Calculated properties

When the gas-phase dissociation PCl2(SMe) → PCl(SMe) + Cl is calculated with r2SCAN-D4//ωB97X-D3(BJ) (remark: not checked against measurements), the ΔE_diss(0 K) is 3.26 eV.

We ran rev-vdW-DF2//r2SCAN+rVV10 on the reaction Ti* + NbCl5(g) → [1 Nb in Ti's place, with 1 Cl adsorbed]* + TiCl4(g) at a top Ti atom (originally bonded to 5 O) on clean TiO2(110) (rutile) (1.15 nm² surface cell) (remark: not checked against measurements; sensitive to the slab's thickness) and found that its energy of reaction for the conversion is -0.71 eV.

When the aqueous cleavage of the Si-Si bond of SiH3-SiH3 (a cluster model of silicon) by HO2⁻ (keeping its O-O bond) (extra explicit waters: 3, etchant: 1 M, mechanism: associative) is calculated with PBE0-D3(BJ)/SMD//B3LYP-D4 (remark: this method missed its lab check), the complexation free energy at 25 °C (reactant complex minus separated reactants) is 28.5 kJ/mol, the G(TS1) − G(separated reactants) for Si–O formation at 25 °C is 30.9 kJ/mol, the free-energy difference at 25 °C (first intermediate, an adduct, minus separated reactants) is 23.5 kJ/mol, the Gibbs free energy change at 25 °C from the separated reactants to the second intermediate, with the bond broken and a new group bonded to the central atom is 51.8 kJ/mol, the relative free energy of TS3 (2 H transfers, 25 °C, isolated reactants = 0) is 63.6 kJ/mol and the G_rel of the product complex (25 °C, reference: infinitely separated reactants) is -44.9 kJ/mol.

When the aqueous cleavage of the Si-F bond of Si(OSiH3)3-F (a cluster model of fluorinated SiO2) by water (helped by NH4⁺) (extra explicit waters: 3, etchant: 1 M, mechanism: associative) is calculated with B3LYP-D4/C-PCM (remark: this method missed its lab check), the Gibbs free energy at 25 °C of the upper point relative to the lower point (points taken from the ωB97M-V barrier) is 88.6 kJ/mol.

When a Ga atom (neighbours O at 1.84, 1.87 and 1.89 Å; nearest metal Ga at 3.01 Å; 1.67 Å from the defect) with the most spin in its sphere at an O vacancy (charge +1; the missing O was bonded to 3 Ga; nearest metals Ga at 1.7 Å, Ga at 2.1 Å, Ga at 2.4 Å, Ga at 3.2 Å and Ga at 3.4 Å) in amorphous Ga2O3 is calculated with HSE06 on r2SCAN geometries (remark: a learned potential made the glass; this form is never the stable one in HSE06), the l = 0 component of the spin population in the atom's PAW augmentation sphere is 0.191 electrons, the l = 1 projected spin population in the atom's PAW augmentation sphere is 0.129 electrons and the on-site d spin population (PAW sphere) is 0.001 electrons.

When N_O at the 180° domain wall on (100) in polar orthorhombic HfO2 (space group Pca2_1) (with the tetragonal pattern reversed and the polar layers in register, charge -1, defect at (0.25, 0.25, 0.25) of the non-polar parent's cell, 4-fold O site, one defect per 51 Å² of wall) is calculated with LDA on r2SCAN+rVV10 geometries (remark: not checked against measurements; uncorrected for its images' field, which can attract the wall), the energy of attraction between the defect and the domain wall (negative if they repel) is -0.006 eV and the absolute domain-to-domain energy difference of the defect is 0.002 eV.

We ran optB88-vdW//rev-vdW-DF2 on WCl4 on W(110) (remark: the same calculation in rev-vdW-DF2 missed its lab check on binding energies) and found that its Gibbs adsorption energy within the harmonic approximation at 200 °C and 10 Pa is -3.81 eV, its Gibbs adsorption energy within the harmonic approximation at 300 °C and 10 Pa is -3.51 eV and its Gibbs adsorption energy within the harmonic approximation at 400 °C and 10 Pa is -3.22 eV.

We ran hybrid DFT (HSE06) on a nearest-neighbor Ge_{Si}–Va_{N} pair in β-N4Si3 (nitrogen site having 3 silicon neighbours, mean distance 1.74 Å, excess of spin-up over spin-down worth 1 μB at charge -2 and 0 μB at charge -3, charge -2 relaxed to a metastable form) (remark: it has rearranged away from the named sites; such values missed their lab check) and found that its emission linewidth at 0 K for hole capture by the -3 charge state is 0.53 eV.

When Cl migration by the interstitial mechanism in OsAl (Pm-3m) (under 1 bar each of HCl and H2, as if the solution stayed dilute and no compound formed) is calculated with PBEsol + harmonic transition-state theory on rescaled r2SCAN geometries and vibrations (remark: not checked against measurements; the small cell strains the saddle, raising its energy; the barrier differs much at the rougher settings that chose the path), the base-10 logarithm of the permeability in atoms per meter per second at 100 °C is -85.4, the base-10 logarithm of the permeability in atoms per meter per second at 400 °C is -39.7 and the base-10 logarithm of the permeability in atoms per meter per second at 800 °C is -18.4.

We ran transition-state theory on r2SCAN+rVV10 on the reaction OctPO3H2 → C8H18O3P* + H* (by O-H scission, with the H going to the surface's N; OctPO3H2 = octylphosphonic acid) on bare TiN(100) surface (1.78 nm² supercell, gas pressure 10 Pa) (remark: this method missed its lab check on sticking probabilities; crowded by its periodic images; no saddle was found; the adsorbed molecule has all but reacted; the product can fall back, so it assumes a further step that takes 1 s) and found that its log10 of net reaction events per site per second at 150 °C, disregarding competing reactions is 4.3, its log10 of net reaction events per site per second at 250 °C, disregarding competing reactions is 4.2, its log10 of net reaction events per site per second at 350 °C, disregarding competing reactions is 4.2 and its log10 of net reaction events per site per second at 450 °C, disregarding competing reactions is 3.5.

We ran rev-vdW-DF2 on pseudomorphic Pt on monolayer WSe2 (remark: the same calculation in r2SCAN+rVV10 missed its lab check on wetting; the program warned about an electronic state) and found that its −E_ads per atom for the first monolayer, relative to free atoms (positive = bound) is 3.51 eV.

When the gas-phase dissociation Ta(OEt)2 → Ta(OEt) + OEt is calculated with PBE0-D3(BJ)//ωB97X-D3(BJ) (remark: not checked against measurements; a ground state's spin is unsure; a structure keeps a stray imaginary mode), the ΔE_diss(0 K) is 5.22 eV.

We ran B3LYP-D4/C-PCM on the second intermediate in the aqueous cleavage of the Sn-O bond of Sn(OH)3-OSn(OH)2CH3 (a cluster model of a tin-oxo resist) by H2O2 (keeping its O-O bond) (3 further explicit waters, etchant at 1 mol/L, a path on which the metal first binds the new group; at this point: with the bond whole and a new group other than water on the metal) and found that its d(Sn–O) for the bond to the leaving group is 2.229 Å.

When interstitial hydrogen in amorphous indium gallium zinc oxide (In:Ga:Zn = 4:1:1) (model 5 (174 atoms/cell), Fermi level at E_C, reservoir ½H2) is calculated with HSE06 (relaxed in HSE06) (remark: a learned potential made the glass; not checked against measurements; corrected for the glass's own relaxation), the formation energy of the most favorable site in the +1 charge state is -1.23 eV.

When a nearest-neighbor Si_{Hf}–N_{i} pair in baddeleyite-type HfO2 (charge +1, C1 symmetry, local vibrational mode: the 4th highest of 4, mainly a stretch of O-Si) is calculated with DFT (r2SCAN) (remark: its lab check passed, but had no case like this), the harmonic vibrational frequency is 874 cm^-1, the harmonic vibrational frequency with silicon-30 substituted for the defect's silicon-28 atom is 866 cm^-1 and the harmonic wavenumber after ¹⁶O → ¹⁸O isotopic substitution of one oxygen atom 1.65 Å from the defect's silicon is 850 cm^-1.

We ran rev-vdW-DF2//r2SCAN+rVV10 on the etch step (*Si)2(*SiCl)SnCl + Cl2(g) → (*Si)(*SiCl)SnCl2 + *SiCl (Cl2 breaking the Sn-Si back bond; Sn in place of the reacting Si atom) on (2×1) Si(100) with one chlorine atom chemisorbed on each atom of the surface dimers (1.18 nm² surface cell) (remark: not checked against measurements) and found that its pre-reaction adsorption energy (negative = favorable) is -0.21 eV and its reaction energy from separated reactants to product is -1.53 eV.